With harmonic transition-state theory on rev-vdW-DF2, we obtain for the formation of MoBr$_{3}$* and O* from MoOBr$_{3}$* on the Mo/N-terminated β-Mo$_{2}$N(001) slab (remark: this method missed its lab check on barriers; a much lower path may exist; a reactant or product has no intact minimum) a log10 k$_{f}$(200 °C) in s⁻¹ of -1.4, a log10 k$_{f}$(300 °C) in s⁻¹ of 1.2 and a log10 k$_{f}$(400 °C) in s⁻¹ of 3.0. With ωB97M-V//PBE0-D3(BJ), we obtain for the gas-phase reaction Mo(NEtMe)4 → Mo(NHMe)(NEtMe)3 + C2H4 (remark: not checked against measurements) a heat of reaction at 298 K (ΔH, negative if exothermic) of 88.4 kJ mol⁻¹, a ΔG (298 K, 1 bar) of 34 kJ mol⁻¹, a ΔG (500 K, 1 bar) of -3 kJ mol⁻¹ and a ΔG (700 K, 1 bar) of -41 kJ mol⁻¹. Calculations on an ordered monolayer of the silanetriol C12H28O3Si (O-H* + R-Si(OH)3 → O-Si(OH)2R* + H2O, R = dodecyl) on α-cristobalite SiO$_{2}$(101) surface with 4.9 single silanol groups per nm² (areal density 4.9 nm⁻², 2-molecule supercell) with BEEF-vdW on rev-vdW-DF2 geometries (remark: not checked against measurements; the silanes aren't cross-linked) yield an energy change per molecule on reaction of the gas with the uncoated surface (negative if energy is released) of -1.16 eV. Calculations on an O vacancy near the interface of SiO2 on GaN(1-100) (0.7 Å into the amorphous SiO2 from interface 1, total charge +1, reaction: H in the O vacancy → the vacancy + H on a nearby anion) with HISS (remark: one path at one site in one model; not checked against measurements) yield an energy barrier from the initial state to the transition state of 1.67 eV, a reverse activation energy of 0.55 eV and a reaction energy, ΔE of 1.12 eV. Calculations on the gas-phase dissociative ionization e⁻ + 1,2,4,5-C6H2F4 → C6HF4⁺ (SMILES Fc1[c]c(F)c(F)cc1F) + H + 2 e⁻ (parent molecule: 1,2,4,5-tetrafluorobenzene) with r2SCAN-D4//ωB97X-D3(BJ) (remark: a ground state's spin is unsure) yield a 0 K thermochemical threshold energy of 13.93 eV. With transition-state theory on r2SCAN+rVV10, we obtain for Mo(CO)6 adsorbed on H-terminated Si$_{0.5}$Ge$_{0.5}$(100)-(2×1) (one H per dimer atom) (lateral cell area 1.22 nm², under 10 Pa of gas) (remark: not checked against measurements; one random arrangement of the alloy) a lg θ$_{eq}$ for molecular adsorption at 250 °C, with no reactions considered of -9.4. With r2SCAN + one-dimensional multiphonon theory with HSE06 coupling, we obtain for a calcium dopant on a silicon site in 4H-SiC (at the k site of Si, total magnetic moment 1 μ_B for q = -1 and 0 μ_B for q = -2) (remark: from an extrapolated curve; other routes probably dominate; depends on where the coupling is taken; such values missed their lab check badly, and real capture can be far faster) a direct NMP hole capture cross section, 300 K, charge state -2 of 7.7e-19 cm². With r2SCAN+rVV10, we obtain for the etch step (*Si)3SiH + HF(g) + H2O(g) → (*Si)3SiF + H2(g) + H2O(g) (HF replacing H, with H2O as the proton's relay) on Si(111) with one H bonded to every outermost Si atom (1.15 nm² slab cell) a zero-point correction to the activation barrier from the adsorbed state of -0.04 eV, a difference in zero-point vibrational energy between the transition state and the separated reactants of 0.11 eV, a ZPVE correction to the pre-reaction co-adsorption energy of both molecules of 0.15 eV and a ZPE correction to the reaction energy (separated reactants → separated products) of -0.12 eV. With r2SCAN+rVV10, we obtain for an N atom (bonded to 2 C and Hf) of intact adsorbed Hf(NMe2)4 on pristine rhodium (111) substrate (at a coverage of 1.01/nm²) a length of the shortest nitrogen–carbon bond of 1.44 angstrom, a longest N–C bond length of 1.45 angstrom, a N–Hf bond length of 2.08 angstrom and a height along the surface normal, measured from the adsorbate-free slab's topmost heavy atom of 4.6 angstrom. Calculations on an In atom (with a share of the trapped electrons; neighbours O at 2.04, 2.13 and 2.22 Å; nearest metal In at 2.78 Å; 2.87 Å from the defect) at interstitial H (charge -1; as a hydroxyl; nearest metals Zn at 2.3 Å, Zn at 2.6 Å, In at 2.9 Å, In at 3.0 Å and In at 3.3 Å) in amorphous InGaZnO4 of low density (5.24 g/cm³) with HSE06 on r2SCAN geometries (remark: such values missed their lab check, which had only other elements; a learned potential made the glass; metals trap two of the electrons, and in HSE06 such forms are almost never as stable as charge +1) yield a ¹¹⁵In nuclear quadrupole coupling constant (C_Q) of -401 MHz and a quadrupolar asymmetry parameter η$_{Q}$ of 0.82. Calculations on the gas-phase reaction ZnBr2 + H2S → ZnBr(SH) + HBr with CCSD(T)//PBE0-D3(BJ) (remark: not checked against measurements; the saddle lies below the separated products; the barrier from the reactants' complex may be much higher) yield a ΔH‡ (298 K), one step, relative to separated reactants of 41.5 kJ mol⁻¹. Calculations on aqueous-phase scission of the gallium–arsenic bond in Ga(OH)$_{2}$(H$_{2}$O)-AsH$_{2}$ (a molecular model for GaAs) by H$_{3}$PO$_{4}$ (1 further explicit water, etchant at 1 mol/L, a path on which the metal first binds the new group) with ωB97M-V/C-PCM//B3LYP-D4 (remark: this method missed its lab check; the metal has fewer neighbors than in many solids, so may react far more easily than its film; the metal may hold too few waters; ωB97M-V's barriers on metals are below measured ones) yield an activation free energy at 25 °C (largest rise from the reactants or any earlier minimum) of 74.4 kJ mol⁻¹ and a log₁₀(k$_{TST}$/s⁻¹) per bond (25 °C, [etchant] = 1 M) of -0.2. With rev-vdW-DF2, we obtain for the reaction CCH2OH* → CCHOH* + H* on Ir(111) (remark: this method missed its lab check) an E$_{a}$ from the adsorbed reactant of 0.49 eV. Calculations on the reaction TaCp(CO)* → Ta(Cp)* + CO* on N-terminated ε-TaN(10-11) with optB88-vdW//rev-vdW-DF2 (remark: the same calculation in rev-vdW-DF2 missed its lab check; an earlier saddle may be higher) yield an E$_{a}$ from the adsorbed reactant of 1.36 eV. Calculations on the dissociative attachment process e + RhCl(CO)$_{2}$ → Cl + Rh(CO)$_{2}$⁻ in the gas phase with CCSD(T)//ωB97X-D3(BJ) (remark: not checked against measurements) yield a 0 K thermochemical threshold energy of 1.51 eV. Calculations on γ-ZrH (structure optimized with r2SCAN) with PBEsol + Boltzmann transport with a constant mean free path (remark: the same calculation in r2SCAN missed its lab check; the mean Hall coefficient's sign depends on the scattering that is assumed; so anisotropic that a polycrystal's value can lie far from the mean) yield an ordinary Hall coefficient R$_{0}$ at 295 K in a weak field parallel to a (negative for electron-like carriers) of -1.00 ×10⁻¹⁰ m³/C, a normal Hall coefficient at 295 K in a weak magnetic field parallel to c (negative for n-type conduction) of 1.50 ×10⁻¹⁰ m³/C and an orientationally averaged weak-field ordinary Hall coefficient at 295 K of -0.168 ×10⁻¹⁰ m³/C. Calculations on an In atom (neighbours O at 2.15, 2.15, 2.16, 2.18, 2.20 and 2.25 Å; nearest metal Ga at 3.14 Å; 2.71 Å from the defect) at interstitial H (charge +1; as a hydroxyl; nearest metals Zn at 2.2 Å, Zn at 2.3 Å, In at 2.7 Å, In at 2.7 Å and In at 2.8 Å) in amorphous oxide with a metal composition of In:Ga:Zn = 4:1:1 with LAK ΔSCF on r2SCAN geometries (remark: not checked against measurements; a learned potential made the glass; includes a lasting rearrangement of the glass; without the cell's charged background, about 0.2 eV higher per unit of positive charge) yield a core-electron binding energy shift ΔCEBE of In 3d from the In mean in the defect-free film of 0.18 eV. With PBE0-D3(BJ)//ωB97X-D3(BJ), we obtain for the reaction of RuCl4 with CH3OH to form Ru(CH3O)Cl3 and HCl in the gas phase (remark: the same calculation in ωB97M-V missed its lab check on transition metals' reaction enthalpies; a ground state's spin is unsure) a heat of reaction ΔH at 298 K of 23.3 kJ mol⁻¹. Calculations on an isolated [0001] nanowire with a diameter of 0.64 nm, made of Ru [P6$_{3}$/mmc] (longitudinal transport at 300 K, 10 atoms per period) with RPBE on rescaled r2SCAN geometries (remark: not checked against measurements) yield a conductance in the ballistic limit of 3.25 G₀, a Sharvin conductance per unit area of 0.776 ×10¹⁵ S/m², a specific ballistic conductance (G/A) divided by its bulk value of 0.470, a bulk-normalized conductivity (CRTA, same τ as bulk) of 0.128 and a ratio of majority-spin to total ballistic conductance of 42 %. Calculations on Ga-site Fe at an IDB* on the (10$\bar{1}$0) plane in gallium nitride GaN [P6$_{3}$mc] (q = 0) with HSE06 on r2SCAN geometries (remark: not checked against measurements) yield an E$_{seg}$ at the site nearest the fault plane, negative for binding of -0.065 eV. Calculations on the reaction AlH(Cp)* → AlH* + (Cp)* on Al/Ni-terminated NiAl(110) with r2SCAN+rVV10//rev-vdW-DF2 (remark: the same calculation in rev-vdW-DF2 missed its lab check; the barrier may be too low, as DFT didn't follow the whole path) yield an E$_{a}$ from the adsorbed reactant of 1.46 eV. With r2SCAN+rVV10, we obtain for wurtzite AlN with Zn on 8.33% of the cation sites and Hf on 8.33% of the cation sites ((0001) film at -2% biaxial strain, one quasi-random Al40Zn4Hf4N48 cell) a cell volume divided by the number of cation sites of 21.10 Å3, a ratio of lattice constants c/a of 1.638, an internal parameter u averaged over the cell of 0.3785 and a mean in-plane stress (tensile positive) of -9.1 GPa. Calculations on a Zn atom (bonded to 5 O at 2.02 to 2.07 Å) in amorphous In-Zn-O with In:Zn = 5:1 (undefected host, quenched structure no. 1) with r²SCAN (remark: such values missed their lab check; a learned potential made the glass) yield a ⁶⁷Zn quadrupole coupling C_Q (eQV_zz/h) of 17.8 MHz and a quadrupolar asymmetry parameter η$_{Q}$ of 0.20. With scalar-relativistic r2SCAN, we obtain for an isolated Mn⁰–Te⁰ atom pair (lowest-energy electronic state found) an energy of the second-lowest electron configuration found relative to the lowest at r = 1.1 Å of 0.54 eV, an energy of the second-lowest electron configuration found relative to the lowest at r = 1.2 Å of 0.47 eV, an energy of the second-lowest electron configuration found relative to the lowest at r = 1.3 Å of 0.08 eV, an energy of the second-lowest electron configuration found relative to the lowest at r = 1.4 Å of 0.49 eV, an energy of the second-lowest electron configuration found relative to the lowest at r = 1.5 Å of 0.30 eV and an energy of the second-lowest electron configuration found relative to the lowest at r = 1.6 Å of 0.49 eV. With GGA-PBEsol, we obtain for perovskite SrTiO3 with 1 Hf for Ti in 4 formula units ((111) film at -2% biaxial strain, space group P1, pseudocubic axes a ≤ b ≤ c, single domain at 0 K and fixed strain) (remark: the same calculation in r2SCAN+rVV10 missed its lab check; a very soft mode makes the permittivity uncertain normal to the film; for one orientation of the dopants; the cell is polar, so this may be a frozen ferroelectric's response; omits the quantum motion that keeps real SrTiO3 non-polar) a static relative permittivity ε$_{r}$ (lowest principal value) of 58.0, an intermediate principal static relative permittivity of 228 and a static dielectric constant κ along the highest-permittivity principal axis of 570. Calculations on the reaction RuCp2(g) + 2.024 Al(CH3)3(g) → RuAl(s) + 1.024 Al(CH3)2Cp(g) + 4/3 CpH(g) + 47/21 CH4(g) with ωB97M-V with measured sublimation enthalpies and rev-vdW-DF2's formation energy of the solid (remark: this method missed its lab check) yield a reaction enthalpy ΔH at T = 298 K of -1.75 eV. Calculations on HfCl4 adsorbed on hydroxylated monoclinic HfO$_{2}$($\bar{1}$11) surface with 2.3 terminal and 2.3 bridging OH groups per nm² (lateral cell area 1.31 nm², under 10 Pa of gas) with transition-state theory on optB88-vdW//r2SCAN+rVV10 (remark: not checked against measurements) yield a lg θ$_{eq}$ for molecular adsorption at 250 °C, with no reactions considered of 0.0. Calculations on the aqueous conversion of [Ti(OH)4(H2O)]⁻ (trigonal bipyramidal, doublet) to [Ti(OH)4]⁻ (tetrahedral, doublet) (balanced by liquid water) with r2SCAN-D4/SMD//B3LYP-D4 with no outer waters (remark: not checked against measurements) yield a ΔG° at 25 °C of 3.1 kJ mol⁻¹. Calculations on O-covered TiN(100) at a coverage of 16.8 O atoms/nm², starting from the clean surface (0.71 nm² slab cell) with r2SCAN+rVV10 (remark: a rebuilt layer, which a real surface needn't reach; from a provisional projection; the slab may be too thin) yield a bond-averaged O-Ti ICOHP for added O atoms with Ti coordination number 2 of -5.87 eV and an ICOBI_avg (O–Ti) for added O with 2 O–Ti bonds of 0.93. With r2SCAN+rVV10, we obtain for atomic F adsorbed on hydroxylated hexagonal La2O3(0001), with 10.0 OH per nm² (surface coverage 0.83 /nm²) (remark: one of several forms of this termination; the surface is metastable, as it has a lower form) an E$_{def}$(surface) of 1.88 eV, an interaction energy of the deformed adsorbate and surface of -5.37 eV, a ΔE$_{c}$,nl on adsorption (nonlocal dispersion term) of -0.10 eV, a zero-point energy change upon adsorption (ΔZPE) of 0.04 eV and a highest adsorbate harmonic frequency of 308 cm^-1. Calculations on the palladium copper boride Pd$_{5}$Cu$_{5}$B$_{2}$ [F$\bar{4}$3m] (structure optimized with r2SCAN) with GGA-PBEsol yield a resistivity–mean free path product, constant-λ approximation of 22.3 ×10⁻¹⁶ Ω m². Calculations on the etch reaction Mo(s) + HCOOH(g) → Mo(HCOO)(g) + 0.5 H2(g) of bulk molybdenum [Im-3m] with rev-vdW-DF2//r2SCAN+rVV10 (remark: only r2SCAN+rVV10 has a lab check's verdict) yield a ΔE$_{overall}$ per atom removed of 5.61 eV.